amorphous InGaZnO4 of low density (5.53 g/cm³), O atom (bonded to 1 In, 1 Ga and 1 Zn; 3.52 Å from the defect) at interstitial H (charge +1; as a hydroxyl; nearest metals Zn at 2.5 Å, Zn at 2.5 Å, In at 2.8 Å, Zn at 3.4 Å and In at 3.5 Å); HSE06 on r²SCAN geometries (remark: such values missed their lab check; a learned potential made the glass); quadrupole coupling C_Q of ¹⁷O 5.99 MHz
the reaction cyclo[C(CHCH2)CHCHCHCHCH]* → cyclo[C(CHCH)CHCHCHCHCH]* + H* on Mo(321); harmonic transition-state theory on optB88-vdW//rev-vdW-DF2 (remark: the same calculation in rev-vdW-DF2 missed its lab check on barriers); log10 of the forward rate constant in s⁻¹ (200 °C) 4.9; log10 of the forward rate constant in s⁻¹ (300 °C) 6.4; log10 of the forward rate constant in s⁻¹ (400 °C) 7.4; log10 of the backward rate constant in s⁻¹ (300 °C, per site at unit coverages) 3.1; log10 of the reaction probability per collision from the gas (300 °C) 0.0